Task: estimate the RPBE ΔSCF on r2SCAN+rVV10 geometries result for a C atom (in C5H5Co; bonded to H, 2 C and Co; one of 5 alike) of reacted CoCp(CO)2 (split into C5H5Co (on Ir) and 2 × CO (on Ir)) on adsorbate-free Ir(111) (coverage 0.98 per nm²) (remark: not checked against measurements; other products may be lower).
Answer: core-level C 1s binding-energy shift (relative to C bonded to H, 2 C and Co in gaseous CoCp(CO)2, after adding the adsorbate-free surface's work function) -1.47 eV

Q: What does TASK give for oxygen vacancy (V_O) close to the interface between amorphous HfO2 and amorphous In3GaZn2O8 (2.9 Å into the amorphous In3GaZn2O8 from interface 1, at a site bonded to 2 Ga + 2 In) (remark: one site in one model; one charge is only metastable; the glass itself may hold the carrier; includes a wider rearrangement of the stack; not converged with the cell's size; a charge may be bound only by the small cell; a lower structure may be missing; the same calculation in HSE06 missed its lab check)?
A: The Fermi level above the amorphous In3GaZn2O8 VBM at which charge states +2 and +1 have equal formation energy is 2.46 eV.

Task: estimate the B2GP-PLYP-D3(BJ)//ωB97X-D3(BJ) result for the gas-phase electron-impact dissociative ionization CoBr2 + e⁻ → Br⁺ + CoBr + 2e⁻ (remark: not checked against measurements; spin-contaminated; an electronic state is unsure).
Answer: thermochemical threshold at 0 K 15.72 eV

Q: What does transition-state theory on ωB97M-V//r2SCAN+rVV10 give for the reaction O-H* + AlEt3 → O-AlEt2* + C2H6 (AlEt3 = triethylaluminium) at a full inhibitor layer of (dimethylamino)trimethylsilane (bound by SiMe3(NMe2) + H* → SiC3H9* + C2H7N; 2.8 per nm²), less one molecule per cell, on a-SiO2 with an OH site density of 4.1 sites/nm² (1.45 nm² cell, gas at 10 Pa) (remark: not checked against measurements; one patch of a glass that a learned potential made; the slab has a lower form; with estimated vibrations)?
A: The Arrhenius activation energy E_a with the adsorbed state as initial state, T = 250 °C is 0.73 eV, the common logarithm of the forward reaction rate coefficient (per second, from the adsorbed state) at 250 °C is 6.0, the log10 of the back-reaction rate constant in s⁻¹ at 250 °C is -12.3, the E_a,des of the gaseous product at 250 °C (Arrhenius) is 0.22 eV, the log10[k_des(product) (s⁻¹)] at 250 °C is 12.4 and the lg of the reactive collision probability at the surface at 250 °C is -2.9.

Task: estimate the rev-vdW-DF2 result for the reaction CH3CHO* → CH2CHO* + H* on Ru(0001).
Answer: d_TS(C-H), breaking bond 1.47 Å, abs(ν_imag) at the TS, rigid slab 837 1/cm, net QTAIM charge on the adsorbate in the transition state -0.50 e and ZPVE correction to the forward barrier height -0.17 eV

Task: estimate the PBEsol on r2SCAN geometries result for vacancy-mediated manganese diffusion in ZrN (Fm-3m) (on N's site, paired with a vacancy of N) (remark: the same calculation in r2SCAN missed its lab check).
Answer: Q at fixed vacancy concentration 2.37 eV

Q: What does ωB97M-V/C-PCM//B3LYP-D4 give for the aqueous-phase reaction of F⁻ with Si(OH)3-SiH3 (Si cluster model) that breaks the Si-Si bond (4 further explicit waters, etchant at 1 mol/L, associative path) (remark: this method missed its lab check)?
A: The Δ‡G at 25 °C (greatest increase from the reactants or any preceding local minimum) is 34.3 kJ/mol and the log10 of the reaction rate per bond in 1/s from the Eyring equation at 25 °C with 1 M etchant is 6.8.

Task: estimate the HSE06-D3(BJ)//r2SCAN+rVV10 result for a neutral B atom on Ge's site in H-covered Ge(001)-2×1 (1.28 nm² cell) (remark: r2SCAN+rVV10 missed its lab check).
Answer: surface-layer segregation energy, referenced to the ninth layer, negative if favourable -0.16 eV, segregation energy from layer 9 to layer 2, negative if favorable 0.12 eV, ΔE(9→3) between dimer rows, negative when favorable 0.36 eV, segregation energy from layer 9 to layer 3 (beneath a dimer row), negative if favorable -0.04 eV, segregation energy to the 4th atomic layer from the 9th, between the dimer rows (negative = energetically favored) 0.24 eV and E_seg(9→4), site below a dimer row, negative = favourable -0.12 eV

Q: What does r2SCAN with semicore states give for an O atom (bonded to 2 In and 2 Ga at 1.85 to 2.31 Å) in a-InGaZnO4 (cooling rate 270 K/ps) (defect-free, quenched sample 5) (remark: such values missed their lab check; a learned potential made the glass)?
A: The C_Q(¹⁷O) is 2.68 MHz.

Q: What does HSE06 give for tetragonal P42/nmc ZrO2 with Lu and Nb substituting 3.12% and 3.12% of the cations, respectively (stress-free, one quasi-random Zr30LuNbO64 cell) (remark: the same calculation in r2SCAN+rVV10 missed its lab check)?
A: The ⟨ε^S⟩, static relative permittivity is 52.4, the smallest eigenvalue of the static ε_r tensor at zero strain change is 18.9, the middle principal static relative permittivity at fixed strain is 67.4 and the largest eigenvalue of the static dielectric tensor at fixed strain is 70.8.

Q: What does binary-encounter-Bethe (BEB) theory on Hartree-Fock orbitals with an ωB97M-V threshold give for gaseous CFBr2I (name: dibromofluoroiodomethane) (remark: not checked against measurements)?
A: The Maxwellian-averaged ionization rate coefficient at an electron temperature of 2 eV is 4.6e-16 m³/s, the Maxwellian-averaged ionization rate coefficient at an electron temperature of 3 eV is 3.7e-15 m³/s, the Maxwellian-averaged ionization rate coefficient at an electron temperature of 5 eV is 2.3e-14 m³/s and the Maxwellian-averaged ionization rate coefficient at an electron temperature of 10 eV is 1.1e-13 m³/s.

Q: What does PBEsol on r2SCAN geometries give for a substitutional palladium impurity at the titanium site (Pd_Ti) in Al3Ti (I4/mmm) (remark: not checked against measurements)?
A: The solution energy of Pd relative to bulk Pd and bulk Ti is 0.31 eV.